DFT results

PBEsol+D3(BJ) run on bismuth oxytelluride, slab cut parallel to the (101) plane, approximately 8 Å thick, indexed in the unit cell of the ordered structure finished: electron affinity χ = 3.19 eV